Task: estimate the r²SCAN result for Ni_Si at the Si core of the basal-plane 30° Shockley partial dislocation in silicon carbide (No. 186) (4H polytype, Burgers vector 1/3⟨1-100⟩, line along ⟨11-20⟩, glide plane (0001), core structure: glide set, with its core atoms paired along the line, one defect per 12.3 Å of line).
Answer: Ni nearest-neighbour distance at the dislocation core (q = 0) 1.85 Å, net atomic charge of Ni at the dislocation core from Löwdin population analysis, charge state 0 0.84 e, distance r from the core center, most stable site, charge state 0 0.3 Å and excess Voronoi volume of its most stable site in the clean dislocation core, for charge state 0 11.1 %

Task: estimate the r²SCAN result for Ni_i at the 90° Shockley partial in silicon (No. 227) (Burgers vector 1/6⟨112⟩, line along ⟨110⟩, glide plane (111), core structure: glide set, with the double-period reconstruction, one defect per 15.4 Å of line).
Answer: Ni nearest-neighbour distance at the dislocation core (q = 0) 2.22 Å, net atomic charge of Ni at the dislocation core from Löwdin population analysis, charge state 0 0.51 e, distance r from the core center, most stable site, charge state 0 3.6 Å and excess Voronoi volume of its most stable site in the clean dislocation core, for charge state 0 3.2 %

Q: What does PBEsol give for Ni on Mo's site at the 1/2⟨111⟩ edge dislocation in Mo (Im-3m) (Burgers vector 1/2⟨111⟩, line along ⟨112⟩, glide plane (110), one defect per 7.7 Å of line)?
A: The Ni nearest-neighbour distance at the dislocation core is 2.42 Å, the q_Löwdin(Ni) at the dislocation core is 0.43 e, the distance r from the core center, most stable site is 0.8 Å and the excess Voronoi volume of its most stable site in the clean dislocation core is -3.3 %.

Task: estimate the r²SCAN result for Ni interstitial at the As-core 90° Shockley partial dislocation in gallium(III) arsenide (No. 216) (Burgers vector 1/6⟨112⟩, line along ⟨110⟩, glide plane (111), core structure: glide set, with the double-period reconstruction, one defect per 16.0 Å of line).
Answer: distance between nickel and its closest atom in the bulk, charge 0 2.39 Å, Löwdin partial charge of Ni in the bulk for the 0 charge state 0.48 e and defect-induced volume change upon relaxation in the bulk, charge 0 7.4 Å3